Calculations on triclinic Li3Tl12S2F13 [P1] (far pair) with r2SCAN meta-GGA (remark: doubtful: the cells may differ in a second way, such as a distortion that only some of them made, so their differences needn't come from the stated change) yield an interaction energy of the pair (negative for attraction) of -3.159 eV.
With HSE06 hybrid DFT, we obtain for tetragonal LaIrAl3 [I4mm] a density of states within about 0.4 eV of the Fermi level of 0.495 states/eV per atom.